DFT results

| crystal | space group | system | method | remark | result |
|---|---|---|---|---|---|
| hydrogenated a-C containing 36 atom % H (C₉₆H₅₄ supercell) | - | reaction C=C + HBr → C(Br)-CH of one molecule with one C=C bond, at a typical 1.32 Å C=C bond, attacked C bonded to 3 C, the other C bonded to 3 C at 116° and 126° to the bond | r2SCAN+rVV10 | the glass is a bond-switching model | calculated band gap E_g at Γ of the pristine host (no molecule present) 2.04 eV; calculated HOMO–LUMO gap of the reactant-complex cell at Γ 1.91 eV; calculated transition-state band gap at Γ 1.78 eV; calculated supercell band gap at Γ in the product state 1.93 eV |
| SiHCl2 adsorbed on Si-terminated CoSi2(111) precovered with 3.4 (EtCp) per nm² | - | 1.49 nm² cell | r2SCAN+rVV10//rev-vdW-DF2 | the same calculation in rev-vdW-DF2 missed its lab check on clean surfaces; the layer has a lower arrangement that the search missed; the clean surface's cell may differ in width | change in adsorbate binding energy from the clean surface (positive = weakened, negative = strengthened) 0.34 eV |
| amorphous HfSiO4 | - | reaction Si-O + H2S → Si-SH + H-O of one molecule with one Si-O bond, at one 1.65 Å bond picked as typical, with the attacked Si bonded to 4 O, and the leaving O to 1 Si and 2 Hf at angles of 95° and 127° to the bond | r2SCAN+rVV10 | a learned potential made the glass; other bonds change too; the molecule splits at another bond first | change in zero-point energy on reaction (from the free molecule and the empty glass) 0.16 eV |
| ZnO | - | point defect Ag(Zn), in the q = -1 charge state | DFT-PBEsol | rough, as an atom is too loosely held to be harmonic | spring constant for stretching between silver and the closest oxygen atom 3.6 eV/Å²; k_stretch(Ag–O) for the 2nd–4th closest O atoms to Ag 3.2 eV/Å² |
| the reaction Mo(CH3)Cl4* + H* → MoCl4* + CH4* on Mo(111) | - | - | optB88-vdW//rev-vdW-DF2 | the same calculation in rev-vdW-DF2 missed its lab check; the path may rise further; a lower minimum lies just before the saddle; only an estimate, as no saddle converged; further bonds break past the saddle; the top lies below the separated reactants or products | E_a relative to separately adsorbed reactants 0.17 eV |
| dissociation of adsorbed CH₂CH₂NCH₂ into adsorbed C₂H₄ and CH₂N on the Al-terminated Ni₂Al₃(101̄1) surface | - | - | rev-vdW-DF2 | not checked against measurements | energy of reaction with all species adsorbed separately -0.80 eV |
| amorphous In-Ga-Zn oxide (In:Ga:Zn = 5:1:6) | - | Zn atom (bonded to 4 O at 1.94 to 2.07 Å), defect-free, quenched sample 7 | DFT-r2SCAN | such values missed their lab check; a learned potential made the glass | C_Q(⁶⁷Zn) 27.1 MHz; η_Q 0.27 |
| amorphous gallium zinc oxide with an atomic Ga:Zn ratio of 5:1 | - | O atom (of a hydroxyl; neighbours Ga at 1.92 Å (which has 5 O), Ga at 1.94 Å (4 O); H at 0.988 Å; 0.99 Å from the defect) at an O vacancy holding two H (charge +2; as one H on metal and a hydroxyl; the missing O was bonded to 3 Ga; nearest metals Ga at 1.9 Å, Ga at 2.0 Å, Ga at 2.1 Å, Zn at 3.0 Å and Ga at 3.1 Å) | DFT-r2SCAN | such values missed their lab check; a learned potential made the glass | ¹⁷O quadrupolar coupling constant C_Q 6.96 MHz; η_Q 0.50 |
| NiAl | Pm3̄m | Ta randomly substituted for Al, 6.1 per 100 lattice sites, i.e. 12% of the Al sublattice, ferromagnetic initialization | r2SCAN on PBEsol geometries | this functional tends to overestimate metals' moments | density of states at the Fermi level 0.42 states/(eV atom) |
| SiO₂(101) (α-cristobalite, 4.9 single silanols/nm²) | - | band of the symmetric C-H stretch of CH3 bonded to Si (3 modes per cell) at the reacting site before the step O-SiMe3* + InMe3 → O-InMe2* + SiMe4 (earlier: SiMe3(NMe2) binds at O-H and loses NMe2 as HNMe2), simulation cell of 1.6 nm² | rev-vdW-DF2 | not checked against measurements | per-cell infrared absorption intensity for light polarized normal to the surface 2.5 km/mol |
| the aqueous reaction H2O2 + In(OH)2(NHInF(OH)(H2O))(H2O) → InF(OH)(OOH)(H2O) + In(OH)2(NH2)(H2O) | - | undissociated molecules at 1 mol/L in pure water, no explicit solvent | ωB97M-V/C-PCM//B3LYP-D4 | checked against only a few measurements | free energy of reaction ΔG_r (T = 25 °C) 24.3 kJ/mol |
| N₂H₄(ads) on Ru(0001) at a preadsorbed dmpd coverage of 1.3 nm⁻² | - | 1.59 nm² cell, dmpd: 2,4-dimethylpentadienyl | r2SCAN+rVV10//rev-vdW-DF2 | the same calculation in rev-vdW-DF2 missed its lab check on clean surfaces; the clean surface's cell may differ in width | change in adsorbate binding energy from the clean surface (positive = weakened, negative = strengthened) 0.35 eV |